First-principles data

Crystal, Symmetry, Theory, Resistivity at 300 K [μΩ cm]
Ca3Ag2Zn, Cmmm, DFT (PBEsol), 15
TiMo3, P4/mmm, r2SCAN meta-GGA, 8